Computed values

[r2SCAN] TaN (10-11) (space group P-62m, No. 189), ε-phase structure, 17.1 Å slab, relaxed in the 1×1 cell, cut between atomic planes 0.53 Å apart, with N outermost on both sides, for the Ta atom 0.55 Å below the outermost atom (remark: r2SCAN probably overstates the clean faces' magnetism): outward displacement from the ideal bulk position = -0.11 Å, in-plane displacement from the bulk position = 0.10 Å, q_Bader = 1.60 e, shortest Ta-N interatomic distance = 1.97 Å
[r2SCAN] Si2N2O (space group Cmc21), (110) surface, sinoite structure, axes c < b < a, 18.7 Å slab, relaxed in the 1×1 cell, cut between atomic planes 1.47 Å apart, with N outermost on both sides, for the O atom 0.54 Å below the outermost atom: outward displacement from the ideal bulk position = 0.03 Å, in-plane displacement from the bulk position = 0.15 Å, q_Bader = -1.64 e, shortest O-Si interatomic distance = 1.596 Å